DFT results

gaseous TaO2(OH), name: hydroxodioxotantalum / ωB97M-V//ωB97X-D3(BJ) / Ta 5d weight in the excess-electron MO of the relaxed anion 42 % / Ta 6s weight in the excess-electron MO of the relaxed anion 41 % / O 2p weight in the excess-electron MO of the relaxed anion 5 % / fraction of the relaxed anion's excess-electron orbital outside the occupied free-atom shells 11 % / root-mean-square (RMS) radius of the orbital occupied by the extra electron in the geometry-optimized anion 1.7 Å
gaseous Ta(SiMe3)Cl4, name: tetrachloro(trimethylsilyl)tantalum / ωB97M-V//ωB97X-D3(BJ) / Ta 5d weight in the excess-electron MO of the relaxed anion 75 % / Cl 3p weight in the excess-electron MO of the relaxed anion 18 % / fraction of the relaxed anion's excess-electron orbital outside the occupied free-atom shells 6 % / root-mean-square (RMS) radius of the orbital occupied by the extra electron in the geometry-optimized anion 1.7 Å
gaseous TaF5, name: tantalum pentafluoride / ωB97M-V//ωB97X-D3(BJ) / Ta 5d weight in the excess-electron MO of the relaxed anion 61 % / Ta 6s weight in the excess-electron MO of the relaxed anion 18 % / F 2p weight in the excess-electron MO of the relaxed anion 15 % / fraction of the relaxed anion's excess-electron orbital outside the occupied free-atom shells 6 % / root-mean-square (RMS) radius of the orbital occupied by the extra electron in the geometry-optimized anion 1.5 Å
gaseous TaCl3(OMe), name: trichloro(methoxo)tantalum / ωB97M-V//ωB97X-D3(BJ) (remark: spin-contaminated) / Ta 5d weight in the excess-electron MO of the relaxed anion 71 % / Ta 6s weight in the excess-electron MO of the relaxed anion 26 % / root-mean-square (RMS) radius of the orbital occupied by the extra electron in the geometry-optimized anion 1.6 Å